Calculated properties

Compound; Symmetry; Case; Theory; Remark; Result; measured
Ge0.75Ir0.25O2; P42/mnm; random alloy; r²SCAN; -; "mixing energy 35.6 meV/atom; regular-solution interaction parameter 0.570 eV per shared site; net spin magnetic moment per atom 0.05 μB per atom"; -
Co3 Fe1 La4 O12; P-1, No. 2; -; r²SCAN+U; -; total magnetic moment per atom 0.0 μB per atom; -
Ir2 Ni2 Rh5; P-1, No. 2; 193Ir Mössbauer parameters; r²SCAN; -; "Mössbauer quadrupole splitting of iridium 0.49 mm/s; EFG V_zz (Ir) 2.87 ×10²¹ V/m²; EFG asymmetry parameter η at the Ir site 0.82"; -
Cl6 Na3 Rh1; P-31c, No. 163; negative charge carriers (e⁻); r²SCAN with spin–orbit coupling; The electrons are so heavy that they may hop rather than move in bands, which the calculation assumes; S at carrier concentration 1e+21 cm⁻³ and T = 300 K -131 μV K⁻¹; -
Co2 Ga2 Ir2 Mn1 Ti1; P-4m2, No. 115; -; r²SCAN; -; "EFG V_zz (Ir) -6.14 ×10²¹ V/m²; EFG asymmetry parameter η at the Ir site 0.61; absolute value of eQV_zz/h at the iridium nucleus 121 MHz; highest NQR transition frequency for Ir 64.2 MHz"; -
Fe1 Mg2 Nb1 O6; R3, No. 146; -; r²SCAN with spin–orbit coupling; -; "orbital magnetic moment of iron with spins along c 0.015 μ_B; m_orb(Fe) for M ∥ a 0.015 μ_B"; -
CoPt5; C2/m; -; r²SCAN; -; "EFG V_zz (Co) 5.59 ×10²¹ V/m²; EFG asymmetry parameter η at the Co site 0.21"; -
C1 Cr2; Pnma, No. 62; -; r²SCAN with spin–orbit coupling; -; "magnetocrystalline anisotropy coefficient 0.13 MJ/m³; magnetocrystalline anisotropy (MCA) 0.011 meV per magnetic atom"; -
27R-SiC; R3m, No. 160; -; r²SCAN; -; "electron Fröhlich coupling constant 0.375; electron-polaron binding energy E_b 46 meV; polaron mass for electrons 0.51 m_0; hole Fröhlich coupling constant 0.644; polaron binding energy E_p (holes) 79 meV"; -
MgCuAs; P4/nmm; interstitial Mg, in the growth that favours it most; r²SCAN with HSE06 band edges; further charges may be stable; "defect formation energy at the valence band maximum (q = +2) 2.61 eV; defect formation energy at the valence band maximum (q = +1) 2.79 eV; defect formation energy at the valence band maximum (q = 0) 3.01 eV"; -
Ca1 F12 Pd3 Rb2; P-1, No. 2; -; r²SCAN; -; "density-of-states mass of conduction electrons 6.3 m_0; N_C (300 K) 4e+20 per cm³; energy separation to the next conduction band of the same spin 0.25 eV; effective mass (holes) 7.1 m_0; m_h* (DOS) 6.7 m_0; effective density of states in the valence band at 300 K 4.3e+20 per cm³"; -
In3 Ir2; Immm, No. 71; -; r²SCAN; -; "EFG V_zz (Ir) -13.2 ×10²¹ V/m²; EFG asymmetry parameter η at the Ir site 0.09; absolute value of eQV_zz/h at the iridium nucleus 260 MHz; highest NQR transition frequency for Ir 130 MHz"; -
Ca2 Pt1 Rh3 Sn4; P-4m2, No. 115; -; r²SCAN; -; "EFG V_zz (Pt) 7.69 ×10²¹ V/m²; EFG asymmetry parameter η at the Pt site 0.00"; -
Ge2 La5 Pt1; Pbam, No. 55; -; r²SCAN; -; "EFG V_zz (Pt) -25.5 ×10²¹ V/m²; EFG asymmetry parameter η at the Pt site 0.49"; -
LaPO4; P6222; -; GW (G0W0@r²SCAN); -; "calculated direct gap E_g^dir 8.19 eV; calculated band-gap energy (incl. SOC) 8.14 eV; calculated min. direct gap (incl. SOC) 8.14 eV"; LaPO4 (P21/c): band gap = 8.7 eV
Au1 Ni2 Pt1 Sc4; R-3m, No. 166; -; r²SCAN; -; "EFG V_zz (Pt) 1.08 ×10²¹ V/m²; EFG asymmetry parameter η at the Pt site 0.00"; -
Au1 Cs1 Se3; C2/c, No. 15; -; r²SCAN+rVV10; -; "absolute value of eQV_zz/h at the gold nucleus 625 MHz; highest NQR transition frequency for Au 313 MHz"; -
Co1 Mo1 P2 Sr1; I-4m2, No. 119; -; r²SCAN with spin–orbit coupling; -; "magnetocrystalline anisotropy coefficient 0.19 MJ/m³; magnetocrystalline anisotropy (MCA) 0.11 meV per magnetic atom"; -
Cu1 Fe1 Ni2; R-3m, No. 166; -; r²SCAN with spin–orbit coupling; -; "magnetocrystalline anisotropy coefficient -0.90 MJ/m³; magnetocrystalline anisotropy (MCA) -0.083 meV per magnetic atom"; -
As1 K1 Zn1; P-6m2, No. 187; -; r²SCAN+rVV10 and r²SCAN; -; hole polaron effective mass 0.46 m_0; -
Bi2 Ca1 Se4; R-3m, No. 166; p-type carriers; HSE06 with spin–orbit coupling; -; S at carrier concentration 1e+21 cm⁻³ and T = 600 K 49 μV K⁻¹; -
SrCo2In5; Immm; -; r²SCAN; With all its spins parallel, the crystal lies 95 meV per spin above this order in r2SCAN, which is far more than in the model. So its spins don't follow the model, and none of these values can be relied on; Curie–Weiss temperature 91 K; -
Cl6 In1 Pu2; P-31m, No. 162; -; r²SCAN+rVV10 shifted to the HSE06 gap; -; ideal PCE at 0.5 μm absorber thickness (direct transitions only) 19.0 %; -
Au1 Ca1 Ge1; Imm2, No. 44; 197Au Mössbauer parameters; r²SCAN; -; "Mössbauer quadrupole splitting of gold 4.29 mm/s; EFG V_zz (Au) 40.3 ×10²¹ V/m²; EFG asymmetry parameter η at the Au site 0.12"; -